Calculated properties

PBEsol predicts that a random distribution of Ga on the Ta sublattice of tantalum metal (Im-3m, cubic) (concentration of 12.0 per 100 host sites) has a smallest nearest-neighbour separation between gallium atoms of 2.73 Å, a shortest Ga–Ta distance of 2.69 Å and a smallest nearest-neighbour separation between tantalum atoms of 2.72 Å.